First-principles data

DFT (r2SCAN) gives ordered BaHf0.0625Zr0.75Ti0.1875O3 (110) in #107 a γ_surf of 1.16 J/m².
r²SCAN+rVV10 predicts that Mg2CdTe3 (33-1) in #9 has a γ_surf of 0.44 J/m².
DFT (r2SCAN) gives In5Sn (151) in #65 (remark: perhaps lowered by a distortion) a γ_surf of 0.29 J/m².
r²SCAN+rVV10 predicts that magnesium indium sulfide (001) in #91 has a γ_surf of 0.74 J/m².
DFT-PBEsol gives La6As5Te (131) in #12 a γ_surf of 0.63 J/m².
DFT (r2SCAN) gives La3Au7Ge4 (010) in #12 a γ_surf of 0.90 J/m².
DFT (r2SCAN) gives the (100) surface of Co2Te3O8 in C2/c a γ_surf of 0.51 J/m².
r²SCAN+rVV10 predicts that SnSe3 (151) in #63 (terminated at a different atomic plane) (remark: perhaps lowered by a distortion) has a γ_surf of 0.20 J/m².